Crystal & Symmetry & System & Functional & Result & measured \\
\hline
Ge2STe & Pm & under -1% of biaxial strain in the (001) plane (on the ordered crystal's own axes) & GGA-PBEsol & a 4.133 angstrom; cell length b 3.924 angstrom; length of lattice vector c 5.808 angstrom & - \\
A7 antimony & - & - & DFT-LDA & a 4.309 angstrom; length of lattice vector c 10.98 angstrom; mass per unit volume 6.873 g/cc; mean nearest-neighbour (NN) spacing 2.917 angstrom; avg. distance from Sb to its 6 NNs 3.098 angstrom & a = 4.307, c = 11.273 Å (rhombohedral, hexagonal axes), density = 6.68 g/cm³ (grey, 293 K) \\
Nb6AsP5 & Imm2 & - & GGA-PBEsol & a 3.330 angstrom; cell length b 10.05 angstrom; length of lattice vector c 11.33 angstrom; mass per unit volume 6.892 g/cc; mean nearest-neighbour (NN) spacing 2.524 angstrom; shortest interatomic distance d_min 2.514 angstrom & - \\
Co2NiCu2Al5 & P4mm & Si atom occupying an Al lattice site (site 2 of 5), 10% Si & GGA-PBEsol & a 2.856 angstrom; length of lattice vector c 14.60 angstrom; average bond length at the dopant site (14 nearest neighbors) 2.654 angstrom; per-atom volume change ΔV/V0 -0.753 % & - \\